| compound | space group | system | theory | result | experiment |
|---|---|---|---|---|---|
| LuOI | P4/nmm | - | HSE06+D3(BJ) | computed band gap 4.20 eV | - |
| ScPb2TaO6 | P4/mbm | -3% uniaxial strain along [100] | hybrid DFT (HSE06) | volume 13.2 Å³/atom | - |
| Tl2LiAgBr2Cl2 | Pmm2 | - | DFT (PBEsol) | electron effective mass 0.55 m_e | - |
| tungsten(VI) oxytetrafluoride | C2/c | - | rVV10 | formation energy -2.69 eV/atom | WOF4 (C2/m): formation enthalpy -1394.4 kJ/mol, or -2.4087 eV/atom (298.15 K) |